formula  space group  system  functional  remark  result  experiment
tetragonal NbMo3  No. 131  -  HSE  -  formation enthalpy 0.1 eV atom⁻¹  -
SnPSe  Immm  -  HSE  -  formation enthalpy 0.1 eV atom⁻¹  -
MgMnPt2  Cmmm  -  LDA  -  DOS within ~0.4 eV of EF 0.442 states/eV per atom; spin polarization P close to the Fermi level -7.31 %; maximum local spin moment 3.677 μB  -
orthorhombic TaTi3V2Cu2  No. 25  -  SevenNet-0 (machine-learned potential)  -  formation enthalpy 0.0 eV atom⁻¹  -
orthorhombic HfV2Al2In2  No. 44  -  HSE  -  volume per atom 17 A^3/atom  -
orthorhombic lithium metahafnate (Li2HfO3)  No. 65  -  optB86b-vdW  -  formation enthalpy -3.0 eV atom⁻¹  Li2HfO3 (monoclinic, C2/c): formation enthalpy = -1774 kJ/mol, or -3.0644 eV/atom (298 K)
rhombohedral RhAl3S6  No. 148  -  PET-OMat-S (machine-learned potential)  -  volume per atom 18 A^3/atom  -
rhombohedral sodium azide (NaN3)  No. 166  started as R3m  Hartree-Fock  -  calculated smallest valence-to-conduction band gap at the same k-point 12.78 eV  -
Rb4TlF5  I4  -  LMBJ  doubtful  effective mass of electrons 1.44 mₑ  -
YCuAs  P63/mmc  -  r²SCAN  -  DOS within ~0.2 eV of EF 0.480 states/eV per atom; isotropically averaged Drude plasma energy 3.765 eV; intraband plasma frequency ωp (E ∥ ab) 3.927 eV; Drude plasma energy ħω_p along the c axis 3.418 eV; mean ρ0 × λ over crystal directions 17.17 10⁻¹⁶ Ω m²; ρ0λ within the basal plane 15.66 10⁻¹⁶ Ω m²  -
orthorhombic CsAuZnSe2  No. 67  -  r2SCAN+D4  -  hole eff. mass (directional harmonic avg.) 0.717 mₑ  -
tetragonal ditantalum silicide (Ta2Si)  No. 140  -1.2% uniaxial strain along [100]  HSE  -  volume per atom 16 A^3/atom  -
beta-AgMgSb  -  -  MS-B86bl  -  DOS within ~0.4 eV of EF 0.352 states/eV per atom  -
tetragonal CaLa2Ga3  No. 123  +2.4% uniaxial strain along [001], other dimensions held  HSE  -  minimum optical phonon frequency ω_min at the Γ point (imaginary modes negative) 57.12 cm^-1  -
rhombohedral Ca2Zn5O7  No. 160  -  HSE  -  calculated smallest valence-to-conduction band gap at the same k-point 2.480 eV  -
AlB2-type calcium disilicide  No. 191  at 10 GPa  GGA-PBEsol  -  minimum optical phonon frequency ω_min at the Γ point (imaginary modes negative) 88.67 cm^-1  -
indium monophosphide (InP)  -  +2.4% uniaxial strain along [110]  Vashishta (force field)  -  strain energy 3.639 meV atom⁻¹; uniaxial stress (+ tensile, − compressive) 1.904 GPa  -
tetragonal NaLiCuPS4  No. 82  -  r2SCAN+D3(BJ)  -  calculated smallest valence-to-conduction band gap at the same k-point 2.247 eV  -
trigonal SrLaAg2Sb2  No. 164  -  HSE  -  B0 53 GPa  -
tetragonal NbPb2CGe2  No. 119  -  GGA-PBEsol  -  crystal density 8.245 g/cm^3; nearest-neighbor distance averaged over all atoms 2.413 Å; lattice parameter along the a axis 3.419 Å; c 22.90 Å; mean Nb-site bond distance (CN = 4) 2.582 Å  -
monoclinic Sr2Sc2O2S3  No. 12  -  r²SCAN  -  minimum optical phonon frequency ω_min at the Γ point (imaginary modes negative) 92.53 cm^-1; direction-averaged optical dielectric constant 4.967; long-wavelength refractive index n∞ averaged over polarisation directions 2.229  -
tetragonal LiCuIn2Te4  No. 82  -  GGA-PBEsol  -  calculated band gap Eg 0.6 eV  -
rhombohedral ZnHfO3  No. 161  -  r²SCAN  -  effective mass of electrons 0.41 mₑ  -
tetragonal Ti2Pt2Cu2InAl  No. 115  -  PET-OMat-S (machine-learned potential)  -  G_Hill 39.58 GPa; polycrystalline Young's modulus (Hill) 109.1 GPa; elastic constant C11 236.6 GPa; elastic constant C12 71.02 GPa; elastic constant C13 140.7 GPa; elastic constant C33 171.4 GPa  -